First-principles data

1. Ta2Fe4O9 (space group C2, No. 5): r2SCAN calculated E_g 0.52 eV
2. Li4GeS4 (space group P42/nmc): HSE06 calculated E_g 4.33 eV [expt.: Li4GeS4 (orthorhombic, Pnma): band gap = 4.13 eV]
3. TaNaO2 (space group R3m, No. 160): HSE06 calculated E_g 2.37 eV
4. CoCaC (space group P4_2/mmc, No. 131), spin-restricted: r2SCAN calculated E_g 0.00 eV
5. P2O2F4 (space group P-1, No. 2): PBE+D3 calculated E_g 5.18 eV
6. Pt3Rb2Te4 (space group R-3m, No. 166): r2SCAN calculated E_g 1.13 eV
7. cubic perovskite CoCaO3: r2SCAN calculated E_g 0.00 eV
8. ZnRb2Te2 (space group Ibam, No. 72): HSE06 calculated E_g 2.90 eV
9. SnLi2Se3 (space group P6_322, No. 182): HSE06 calculated E_g 0.00 eV
10. CsNaTl2Be2F8 (space group P3m1): HSE06 calculated E_g 5.99 eV
11. Zn2Cu3Ca4P5 (space group P6_3/mmc, No. 194): DD-r2SCANH with spin-orbit coupling calculated E_g 0.54 eV
12. sodium zinc orthosilicate (space group Pc, No. 7): DD-r2SCANH with spin-orbit coupling calculated E_g 7.37 eV
13. Cu3YSr6 (space group P-3m1, No. 164): r2SCAN calculated E_g 0.00 eV
14. AlBa2SbO6 (space group P-3m1, No. 164): r2SCANh calculated E_g 5.22 eV
15. NbVO5 (space group P4/n): HSE06 calculated E_g 3.23 eV
16. BaLiAs (space group P6_3/mmc, No. 194): HSE06 calculated E_g 1.54 eV
17. CsInP2 (space group P21): HSE06 calculated E_g 2.12 eV
18. LiBiF4 (space group I41/a): PBE calculated E_g 4.87 eV
19. PaLaRa2O6 (space group R-3, No. 148): r2SCAN calculated E_g 3.77 eV
20. Na2IrO6H6 (space group P-1, No. 2): r2SCAN+rVV10 calculated E_g 0.58 eV
21. KAgS (space group Fddd): HSE06 calculated E_g 2.88 eV
22. PdNa2O3 (space group C2/m, No. 12): HSE06 calculated E_g 2.78 eV
23. Hf2Sn2Se5S (space group Pmn21): HSE06+D3 calculated E_g 1.23 eV
24. V6SeS11 (space group P31m, No. 157): HSE06 calculated E_g 0.27 eV
25. PtRuZr2Sb2 (space group I-42d, No. 122): HSE06 calculated E_g 1.68 eV
26. RuNaO3 (space group R-3, No. 148): r2SCAN calculated E_g 0.99 eV
27. Ca2PN3 (space group Cmc2_1, No. 36): HSE06 calculated E_g 3.61 eV
28. Sn2InCsBr6 (space group Pmc2_1, No. 26): HSE06 calculated E_g 1.88 eV
29. LiRbSiP2 (space group Cccm, No. 66): r2SCAN+rVV10 calculated E_g 1.56 eV
30. BiBa2I (space group R-3m, No. 166): HSE06 calculated E_g 1.51 eV
31. LuNaO2 (space group R-3m, No. 166): HSE06 calculated E_g 5.69 eV
32. Ni3HfB2 (space group P6_222, No. 180): r2SCAN calculated E_g 0.00 eV